[r²SCAN] β-AlCo, -1.5% biaxial strain in the (001) plane, other dimensions held: product of resistivity and electron mean free path in the ab plane = 20.37 10⁻¹⁶ Ω m², out-of-plane (c-axis) ρλ product = 17.44 10⁻¹⁶ Ω m², strain energy per atom = 7.816 meV atom⁻¹, average in-plane stress (σxx + σyy)/2 (tensile > 0) = -7.571 GPa
[PW91] α-Ti, +3% biaxial strain in the (0001) plane: product of resistivity and electron mean free path in the ab plane = 11.94 10⁻¹⁶ Ω m², out-of-plane (c-axis) ρλ product = 11.67 10⁻¹⁶ Ω m², strain energy per atom = 16.04 meV atom⁻¹, average in-plane stress (σxx + σyy)/2 (tensile > 0) = 5.285 GPa
[r²SCAN] AuGa2 in Fm-3m, +1.5% uniaxial strain along [001]: product of resistivity and electron mean free path in the ab plane = 10.97 10⁻¹⁶ Ω m², out-of-plane (c-axis) ρλ product = 9.766 10⁻¹⁶ Ω m², strain energy per atom = 0.539 meV atom⁻¹, tension-positive uniaxial stress = 0.677 GPa
[revPBE] 3C-Ag, -1.5% biaxial strain in the (001) plane: product of resistivity and electron mean free path in the ab plane = 8.757 10⁻¹⁶ Ω m², out-of-plane (c-axis) ρλ product = 8.636 10⁻¹⁶ Ω m²
[r²SCAN] Al2CuRh in #156: product of resistivity and electron mean free path in the ab plane = 8.342 10⁻¹⁶ Ω m², out-of-plane (c-axis) ρλ product = 9.460 10⁻¹⁶ Ω m², Voigt-Reuss-Hill Poisson ratio ν_VRH = 0.325, longitudinal wave speed cL in a polycrystal = 5.697 km s⁻¹, transverse acoustic velocity vT in polycrystalline form = 2.902 km s⁻¹, elastic-constant Debye temperature TD = 402.0 K
[LDA] hcp Ca in P63/mmc, started as Cmcm: product of resistivity and electron mean free path in the ab plane = 31.24 10⁻¹⁶ Ω m², out-of-plane (c-axis) ρλ product = 13.93 10⁻¹⁶ Ω m², energy relative to fcc = 9.26 meV atom⁻¹
[PBEsol] Pd in Fm-3m, -1.2% uniaxial strain along [001]: product of resistivity and electron mean free path in the ab plane = 3.986 10⁻¹⁶ Ω m², out-of-plane (c-axis) ρλ product = 4.123 10⁻¹⁶ Ω m², strain energy per atom = 0.595 meV atom⁻¹, tension-positive uniaxial stress = -1.062 GPa
[r²SCAN] TiH2 in I4/mmm, on the lattice of ZrH2: product of resistivity and electron mean free path in the ab plane = 22.49 10⁻¹⁶ Ω m², out-of-plane (c-axis) ρλ product = 20.17 10⁻¹⁶ Ω m²
[r²SCAN] AgRuWTi in #99: product of resistivity and electron mean free path in the ab plane = 11.86 10⁻¹⁶ Ω m², out-of-plane (c-axis) ρλ product = 50.67 10⁻¹⁶ Ω m²
[PBE+rVV10L] B2 RuTi in #221, +0.5% biaxial strain in the (001) plane: product of resistivity and electron mean free path in the ab plane = 15.35 10⁻¹⁶ Ω m², out-of-plane (c-axis) ρλ product = 15.57 10⁻¹⁶ Ω m², strain energy per atom = 0.982 meV atom⁻¹, average in-plane stress (σxx + σyy)/2 (tensile > 0) = 2.257 GPa
[r²SCAN] tetragonal LaC2, -1.2% biaxial strain in the (001) plane: product of resistivity and electron mean free path in the ab plane = 14.43 10⁻¹⁶ Ω m², out-of-plane (c-axis) ρλ product = 9.927 10⁻¹⁶ Ω m², strain energy per atom = 3.518 meV atom⁻¹, average in-plane stress (σxx + σyy)/2 (tensile > 0) = -2.794 GPa
[PBEsol] NbRuN2 in #187, on the lattice of TaNbN2: product of resistivity and electron mean free path in the ab plane = 9.610 10⁻¹⁶ Ω m², out-of-plane (c-axis) ρλ product = 7.025 10⁻¹⁶ Ω m²